Cr3La2MoO12Sr2 [C2/m]
functional: DFT (r2SCAN)
Curie-Weiss temperature θCW: -354 K